DFT results

Crystal  Symmetry  Method  Calculated band gap [eV]
tetragonal Ca$_2$Ba$_2$P$_2$Se  #139  HSE  1.0
Mn3O5(OH)  Cm  HSE  2.2
Tl2PaTaO8  Cmmm  HSE  3.0
orthorhombic InLiGeO$_4$  #62  HSE  4.3
tetragonal CoCsC$_4$O$_4$  #82  HSE  5.1
monoclinic Ge$_4$Te$_3$Se  #13  HSE  0.6
KSeF5  Pnma  HSE  6.3
triclinic MnMgSiO$_5$  #2  HSE  3.2
trigonal RuMgF$_6$  #163  HSE  2.5
triclinic C$_{10}$H$_6$AgNO$_2$  #2  HSE  3.0
Si2Se3S  Cm  GW (G₀W₀@r2SCAN)  3.8
KRuAsO6  P312  HSE  1.6